Compound	Case	Functional	Remark	TS energy shift, covered minus clean surface, gas-referenced [eV]
the reaction N2O* → N2* + O* on Ru(0001) precovered with 1.3 dmbd per nm²	1.59 nm² cell, dmbd: 2,3-dimethylbutadiene	optB88-vdW//rev-vdW-DF2	the same calculation in rev-vdW-DF2 missed its lab check on clean surfaces' barriers; the clean surface's value is doubtful; the clean surface's cell may differ in width	-0.05
the reaction HCOOH* → HCO* + OH* on Rh(211) precovered with 1.7 (EtCp) per nm²	1.78 nm² cell	r2SCAN+rVV10//rev-vdW-DF2	the same calculation in rev-vdW-DF2 missed its lab check on clean surfaces' barriers; the slab's lower magnetic state isn't used; the clean surface's cell may differ in width	-0.06
H2O* → OH* + H* on Mo(110) already carrying 1.7 × 10¹⁴ C6H6/cm²	surface cell area 1.75 nm²	RPBE//rev-vdW-DF2	the clean surface's cell may differ in width	0.23